Calculated properties

With r2SCAN, we obtain for cubic Ti$_{3}$CuSr$_{4}$O$_{12}$ (Im-3m) a Sr 4d partial density of states at the Fermi level per eV per Sr atom of 0.015, a Cu 3d partial density of states at the Fermi level per eV per Cu atom of 0.30, a Ti 3d partial density of states at the Fermi level per eV per Ti atom of 0.016 and an O 2p partial density of states at the Fermi level per eV per O atom of 0.44.